Q: What does PBEsol give for BaMgHfZrO6 (Pmmm, no. 47)?
A: The enthalpy of formation is -3.05 eV atom⁻¹.

Task: estimate the PET-OMat-S (machine-learned potential) result for SnSiGe2 (P3m1) (+3% uniaxial strain along [11-20], other dimensions held).
Answer: ΔE vs. the undeformed cell 6.974 meV atom⁻¹ and applied uniaxial stress (σ > 0 for tension) 2.841 GPa